{"compound": "bare Ru(0001)", "system": "reaction CoCp2 → C10H9Co* + H* (by C-H scission; CoCp2 = bis(cyclopentadienyl)cobalt) at a full inhibitor layer of (dimethylamino)trimethylsilane (bound by SiMe3(NMe2) → SiC5H14N* + ½ H2; 1.9 per nm²), 1.57 nm² cell", "method": "rev-vdW-DF2//r²SCAN+rVV10", "remark": "not checked against measurements; an unconfirmed saddle; its electronic state is in doubt; the inhibitors move aside, over an unknown barrier", "transition-state energy relative to the separated reactants [eV]": 0.06, "reaction barrier from the adsorbed state [eV]": 0.63, "change in transition-state energy on inhibition, inhibited minus uninhibited, most favourable site on each surface [eV]": 1.50}
{"compound": "bare Mo(110) slab", "system": "reaction MoO2Cl2 → MoO2Cl2* (between the inhibitors) at a full inhibitor layer of pyridine (bound by pyridine → C5H4N* + ½ H2; 4.6 per nm²), 1.54 nm² cell", "method": "rev-vdW-DF2//r²SCAN+rVV10", "remark": "not checked against measurements; the inhibitors move aside, over an unknown barrier; the top may be a constrained point on the way into the layer; the top may be too high", "transition-state energy relative to the separated reactants [eV]": -0.39}
{"compound": "clean TiN(100)", "system": "reaction [C6H6N]* + InMe3 → Me* + [C6H6N]InMe2* (InMe3 = trimethylindium) at a full inhibitor layer of aniline (bound by aniline → C6H6N* + ½ H2; 4.5 per nm²), less one molecule per cell,, 1.78 nm² cell", "method": "r²SCAN+rVV10", "remark": "not checked against measurements", "transition-state energy relative to the separated reactants [eV]": 0.11, "reaction barrier from the adsorbed state [eV]": 1.13, "reaction energy to the adsorbed products, relative to the separated reactants [eV]": -0.63}
{"compound": "W(110) surface covered by half a monolayer of oxygen on triply coordinated sites in a (2×1) pattern", "system": "reaction [C4H9S]* + Hf(NMe2)4 → NMe2* + [C4H9S]Hf(NMe2)3 (Hf(NMe2)4 = tetrakis(dimethylamido)hafnium) at a full inhibitor layer of butanethiol (bound by BuSH → C4H9S* + ½ H2; 5.3 per nm²), less one molecule per cell,, 1.70 nm² cell", "method": "rev-vdW-DF2//r²SCAN+rVV10", "remark": "not checked against measurements; from a constrained structure, not a true saddle; the reference layer relaxed to a lower form", "transition-state energy relative to the separated reactants [eV]": 2.82, "reaction barrier from the adsorbed state [eV]": 3.35}
{"compound": "bare Cu(111) slab", "system": "reaction CoCp(CO)2 → Co(C5H5)(CO)* + CO* (CoCp(CO)2 = dicarbonyl(cyclopentadienyl)cobalt) at a full inhibitor layer of acetylacetone (enol) (bound by Hacac → C5H7O2* + ½ H2; 2.7 per nm²), less one molecule per cell,, 1.48 nm² cell", "method": "r²SCAN+rVV10", "remark": "not checked against measurements; an unconfirmed saddle; the inhibitors move aside, over an unknown barrier", "transition-state energy relative to the separated reactants [eV]": -1.02, "reaction barrier from the adsorbed state [eV]": 0.23, "change in transition-state energy on inhibition, inhibited minus uninhibited, most favourable site on each surface [eV]": 0.06}
{"compound": "amorphous Si3N4 with 4.3 NH2 and 4.3 NH per nm²", "system": "reaction N-H* + Ru(tmm)(CO)3 → N-Ru(CO)3(tmm·H)* (Ru(tmm)(CO)3 = tricarbonyl(trimethylenemethane)ruthenium) at a full inhibitor layer of octylphosphonic acid (bound by OctPO3H2 + NH2* → PC8H18O3* + NH3; 4.3 per nm²), less one molecule per cell,, 1.16 nm² cell", "method": "rev-vdW-DF2//r²SCAN+rVV10", "remark": "not checked against measurements; a lower path may exist; energies may be too low, as the slab itself rearranged; from a constrained structure, not a true saddle; its edge-sharing tetrahedra may be unusually reactive; one patch of a glass that a learned potential made; the reference layer relaxed to a lower form; the slab has a lower form", "transition-state energy relative to the separated reactants [eV]": 5.30, "reaction barrier from the adsorbed state [eV]": 5.94, "change in transition-state energy on inhibition, inhibited minus uninhibited, most favourable site on each surface [eV]": 4.92}
{"compound": "amorphous HfO2 with 6.7 OH per 100 Å² of surface", "system": "reaction MoO2Cl2 → MoO2Cl* + Cl* at a full inhibitor layer of acetylacetone (enol) (bound by Hacac + OH* → C5H7O2* + H2O; 3.3 per nm²), less one molecule per cell,, 1.19 nm² cell", "method": "rev-vdW-DF2//r²SCAN+rVV10", "remark": "not checked against measurements; one patch of a glass that a learned potential made; the inhibitors move aside, over an unknown barrier; the top may be a constrained point on the way into the layer; the top of the way in, as none of the reaction's own was located", "transition-state energy relative to the separated reactants [eV]": 0.00, "change in transition-state energy on inhibition, inhibited minus uninhibited, most favourable site on each surface [eV]": 1.35}
{"compound": "hydroxylated monoclinic ZrO2(-111), with 4.5 bridging OH per nm²", "system": "reaction [C4H8O]H* + MoCl5 → [C4H8O]MoCl4* + HCl at a full inhibitor layer of butanal (bound by butanal + H* → C4H9O*; 3.0 per nm²), less one molecule per cell,, 1.33 nm² cell", "method": "optB88-vdW//r²SCAN+rVV10", "remark": "not checked against measurements; other bonds change too", "transition-state energy relative to the separated reactants [eV]": -1.30, "reaction barrier from the adsorbed state [eV]": 0.34, "overall reaction energy, separated reactants to separated products [eV]": -1.98}